Simulation summary

When Ru_W in WRh3 in P63/mmc, #194 (1 of 6 replaced) is calculated with DFT-PBEsol, the D(E) averaged from about 0.4 eV below to about 0.4 eV above E_F is 0.873 states/eV per atom.

We ran DFT-r2SCAN on the (0001) surface of Ru4Rh3 in P63/m (8.5 Å film) and found that its work function is 5.1 eV.